First-principles data

r2SCAN run on tetragonal Sc₂ReSi₂ in No. 127 finished: bare Drude plasma energy = 3.34 eV, smallest eigenvalue of the unscreened plasma frequency tensor = 3.29 eV, lowest plasmon energy = 18.43 eV, α_s (opaque sample) = 48 %, visible light transmittance of a 10 nm film = 26 %, spectral extent of optical hyperbolicity = 0.00 eV
r2SCAN run on orthorhombic NdPtSn in No. 62 finished: bare Drude plasma energy = 3.48 eV, smallest eigenvalue of the unscreened plasma frequency tensor = 2.86 eV, lowest plasmon energy = 13.56 eV, α_s (opaque sample) = 49 %, visible light transmittance of a 10 nm film = 36 %, spectral extent of optical hyperbolicity = 0.00 eV